DFT results

When the hafnium platinum sulfide HfPtS₄ (space group P2/m) (+1% [100] uniaxial strain) is calculated with PBE, the computed band gap is 0.7 eV.

When Ga5Al3Se8 (space group P3m1) (+3.38% shear strain between [1-100] and [0001]) is calculated with HSE06@PBE, the computed band gap is 1.6 eV.

We ran PBE on Ta5Al2C3 (space group R-3m) (+2% biaxial strain in the (0001) plane, other dimensions held) and found that its computed band gap is 0.0 eV.

We ran BLYP on TiZrMo₄ intermetallic (space group F4̄3m) (under an applied pressure of 10 GPa) and found that its computed band gap is 0.0 eV.

When Ga2InBAs4 (space group Pm) (+3.6% biaxial strain in the (001) plane) is calculated with LDA (remark: doubtful: the gap is so narrow that the bands may be crossed or inverted), the computed band gap is 0.1 eV.

In the lab, unstrained CuCl (F-43m) shows a band gap of 3.4 eV (direct). When zinc blende CuCl (space group F4̄3m) (+4.5% [110] uniaxial strain) is calculated with GW (G0W0@PBE), the computed band gap is 1.4 eV.

We ran r²SCAN+D3(BJ) on GeSiO₄ (space group P6̄m2) and found that its computed band gap is 5.1 eV.

We ran HSE06 on InAl₂Bi₃ intermetallic (space group P3m1) and found that its computed band gap is 0.0 eV.